## 3C-SiC
non-SCC DFTB (tight binding) results
relative total energy (R3m phase taken as zero): -7.18 meV/atom